r²SCAN gives TiSiGe in Fdd2 a DOS within ~0.2 eV of EF of 0.332 states/eV per atom.

r2SCAN+D4 gives matteuccite (NaH3SO5) an enthalpy of formation of -1.5 eV atom⁻¹. Experiment gives NaH3SO5 (Cc) a formation enthalpy of -1421.7 kJ/mol, or -1.4735 eV/atom (298.15 K).

PBEsol predicts that a W atom occupying a Ti lattice site (W_{Ti}) in tetragonal HfTiC2 in #123 (site fraction 1/8) has a substitutional energy of 1.1 eV.

PBEsol gives the (001) face of TiO2(B) (thickness t = 12.5 Å) an electron affinity χ of 4.4 eV. In experiments on TiO2 (phase not stated), the electron affinity is 4.2 eV (approximate, solar cell photoanode).

PBEsol predicts that the (100) surface of CeFeCoGe2 in I-4m2 (8.0 Å film) (remark: doubtful) has a DOS within ~0.2 eV of EF of 1.161 states/eV per atom.

HSE06@PBE predicts that trigonal CdHgS2(11-20) in #156 (thickness t = 6.2 Å) has an ionization energy of 6.5 eV.

PBEsol predicts that the (10-10) face of breithauptite (NiSb) in #194 (thickness t = 6.8 Å) has a mean nearest-neighbour (NN) spacing of 2.505 Å, a distance between the top and bottom atomic planes of the slab of 5.454 Å and a shortest interatomic contact of 2.464 Å.

PBEsol predicts that tetragonal Sn3O4 in #135 has a ρ_calc of 6.003 g cm⁻³, a mean nearest-neighbour (NN) spacing of 2.092 Å, an a-axis lattice constant of 8.621 Å, a cell length c of 6.254 Å and an average distance d_avg from Sn to the 3 nearest atoms of 2.133 Å.

rev-vdW-DF2 gives a neutral Nb vacancy in NbWS3Se in P3m1 (24-atom cell) a DOS within ~0.4 eV of EF of 0.325 states/eV per atom.

rVV10 predicts that the (100) surface of SnSi3 in Pmn21 (8.1 Å film, hydrogen-capped) has an electron affinity χ of 3.6 eV.

LDA gives hexagonal MoIr(11-20) in #187 (thickness t = 4.1 Å) a mean nearest-neighbour (NN) spacing of 2.552 Å, a distance between the top and bottom atomic planes of the slab of 2.570 Å and a shortest interatomic contact of 2.499 Å.

r²SCAN gives a neutral W-on-Mo antisite in a sheet of WMoS4 (36-atom cell) an ionization energy of 6.0 eV.

LDA gives CuPt-ordered Ga2PAs(11-20) in #160 (thickness t = 9.7 Å) an electron affinity χ of 4.6 eV.

AM05 gives orthorhombic Ba2PtH6(110) in #64 (thickness t = 10.9 Å) a specific surface energy of 0.5 J m-2.

HSE06 gives a film, in (10-10) orientation, of AlAs (approx. thickness 14 Å, Sb instead of the outermost As) a calculated Eg (direct) of 1.471 eV.

LDA (VWN) predicts that a two-dimensional (2D) nanosheet of monoclinic HfTaSe4 in #10 (2 ML) (remark: doubtful) has a DOS within ~0.2 eV of EF of 0.399 states/eV per atom.